a regular Si-Si bond with added 2 H near the interface of SiO2 on Si0.5Ge0.5(001) strained to Si (1.6 Å into the Si0.5Ge0.5 from interface 1) was studied in HSE (remark: one site in one model; one charge is only metastable; the passivant doesn't stay bonded at the defect; the defect moves or rebonds away from this site; its rebonding leaves an atom further out short of a bond; its depth differs with its charge; this method missed its lab check), where its ε(+2/+1) − E_VBM, Si0.5Ge0.5 equals -0.45 eV.